Computed values

Formula; Case; Theory; Remark; Result
a-InZnO (In:Zn = 1:5); "O atom (bonded to 1 In and 3 Zn; 3.00 Å from the defect) at interstitial H (charge +1; as a hydroxyl; nearest metals Zn at 2.2 Å, Zn at 2.3 Å, Zn at 2.4 Å, Zn at 2.5 Å and Zn at 2.6 Å)"; HSE06 on r²SCAN geometries; "such values missed their lab check; a learned potential made the glass"; C_Q(¹⁷O) -3.75 MHz
interstitial Zn in amorphous HfO₂; charge state +2, averaged over cells; PBEsol on r²SCAN geometries; "not checked against measurements; a learned potential made the glass"; overall barrier to travel 10 Å from the most stable position 2.37 eV
amorphous In-Ga-Zn oxide (In:Ga:Zn = 5:1:6); nearest metal to an H on metal at an O vacancy holding two H (charge 0); LAK on r²SCAN geometries; "such values missed their lab check, which had only other elements; a learned potential made the glass; most sites include a lasting rearrangement of the glass"; "average absolute ¹¹⁵In quadrupole coupling constant C_Q over 4 sites occupied by In 206 MHz; minimum magnitude of the ¹¹⁵In quadrupolar coupling constant C_Q over 4 In sites 143 MHz; largest absolute ¹¹⁵In quadrupole coupling constant C_Q among 4 sites where the atom is In 334 MHz; standard deviation (1σ) of the magnitude of the ¹¹⁵In quadrupolar coupling constant C_Q over 4 In sites 87 MHz"
polar orthorhombic (Pca21) Hf0.5Zr0.5O2 with Ti on 12.5% of the cation sites; (111) film at +2% biaxial strain, one quasi-random Hf14Zr14Ti4O64 cell, single domain, axis 1 the long one and 3 along the polarization as counted from fluorite; r²SCAN; not checked against measurements; out-of-plane d33,f of a substrate-clamped film -4.56 pm/V
amorphous SiO₂ with an orthorhombic Hf₀.₅Zr₀.₅O₂(100) overlayer; "Zr atom (bonded to 6 O at 1.98 to 2.41 Å; 7.3 Å from the defect's centre; 1.5 Å into the orthorhombic Hf0.5Zr0.5O2 from the interface) at an O vacancy with added H (charge +3; 1.4 Å into the amorphous SiO2 from the interface) in a stack"; r²SCAN ΔSCF on HSE06 geometries; "atoms' shifts narrowly missed their lab check; one small model of the interface; the alloy is an ordered stand-in; includes a wider rearrangement of the stack; atoms move off their sites; the passivant doesn't stay bonded at the defect"; Zr 3d BE shift with respect to the mean line of pristine o-Hf₀.₅Zr₀.₅O₂ 0.88 eV
surface reaction AlCl₃(ads) → AlCl₂(ads) + Cl(ads) on Al/Co-terminated CoAl(110) initially covered with CO at 6.6 per nm²; cell cross-section 0.91 nm^2; harmonic transition-state theory on r²SCAN+rVV10//rev-vdW-DF2; "the same calculation in rev-vdW-DF2 missed its lab check on clean surfaces' barriers; the saddle has no imaginary mode on a rigid slab; the layer rearranges into a higher form than its reference, and a lower one may exist; the slab's lower magnetic state isn't used; may be too fast, as any rise to the separated fragments isn't counted"; common logarithm of the reaction probability per surface collision from the gas phase at 300 °C, layer blocking not included -1.2
hydroxyl-covered hexagonal La₂O₃(0001) bearing 10.0 OH groups per square nanometer; "surface O atom (bonded to H and 2 La, and to In of the adsorbate; donating an H bond to O; 0.2 Å above the adsorbate-free surface's top heavy atom) beside the adsorbed product of the step O-H* + InMe3 → O-InMe2* + CH4, at a coverage of 0.83/nm²"; PBEsol ΔSCF on r²SCAN+rVV10 geometries; "its lab check passed, but had no case like this; one of several forms of this termination; the surface is metastable, as it has a lower form; the product may have lower forms; a little less sure, as it converged slowly"; binding energy E_b of the oxygen 1s level with respect to the vacuum level of the surface without adsorbates (calibrated to one measured line) 534.44 eV
h-BN; pair made of H at an interstitial site and substitutional C on the B site, at the measured lattice, charge 0, atom: N with 2 B at 1.44 Å and 1 C at 1.48 Å, 1.5 Å from the defect; r²SCAN; -; "ground-state q_Bader(N) -1.84 e; N Bader charge variation ΔQ with respect to the perfect lattice 0.38 e"